Simulation summary

crystal & symmetry & case & functional & remark & result \\
\hline
wurtzite GaN & P63mc & Pt on Ga's site, charge 0, spin 3/2, about C3v symmetry & HSE06 & - & sum of Ga atomic spin populations 0.10 electrons; sum of N atomic spin populations 1.34 electrons; sum of Pt atomic spin populations 1.56 electrons \\
InGaZnO4 & P2/m & Zn on Ga's site, Ga and Zn ordered in rows, charge +1, spin 1, about Cs symmetry & r2SCAN on HSE06 geometries & a mean over unlike nuclei or directions & sum of Ga atomic spin populations -0.03 electrons; sum of In atomic spin populations -0.02 electrons; sum of O atomic spin populations 1.84 electrons; sum of Zn atomic spin populations 0.21 electrons \\
β-Ga2O3 & C2/m & interstitial O, charge +1, spin 1/2, about C1 symmetry & PBEsol on HSE06 geometries & - & sum of Ga atomic spin populations 0.00 electrons; sum of O atomic spin populations 1.00 electrons \\